First-principles data

r²SCAN predicts that monoclinic CuMg2O6W [P2_1/c, monoclinic] has a shear modulus μ of 70.1 GPa, a Young's modulus of elasticity of 178 GPa, a Poisson's ratio of 0.27, a theoretical density of 6.16 g/cc, a B of 110 GPa and a Ranganathan–Ostoja-Starzewski anisotropy index of 1.0. r2SCAN+rVV10 predicts that cubic Na3SbSe3 [P2_13, cubic] has a number of electrons in occupied 5s states per Sb atom of 1.8, a DOS-weighted average of E − E_VBM over occupied Sb 5s states of -8.22 eV, a number of electrons in occupied 5p states per Sb atom of 2.7, a number of electrons in occupied 4p states per Se atom of 4.9 and a DOS-weighted average of E − E_VBM over occupied Se 4p states of -1.47 eV.